Calculated properties

[rev-vdW-DF2] the reaction Rh(acac)3* → Rh(acac)2* + acac* on Rh(211) precovered with 1.1 acac per nm², 1.78 nm² cell, acac: acetylacetonate (remark: this method missed its lab check on clean surfaces' barriers; DFT didn't follow the whole path): activation barrier from the adsorbed reactant = 1.38 eV
[r2SCAN+rVV10//rev-vdW-DF2] reaction CH3OH* → CH3* + OH* on Ru(0001) precovered with 1.3 hfac per nm², 1.59 nm² cell, hfac: hexafluoroacetylacetonate (remark: the same calculation in rev-vdW-DF2 missed its lab check on clean surfaces' barriers; the barrier may be too high, as the path starts above the reactants' lowest state): activation barrier from the adsorbed reactant = 2.20 eV, reverse activation barrier from the separately adsorbed products = 3.04 eV, energy of the transition state relative to the gas-phase reactant = 0.85 eV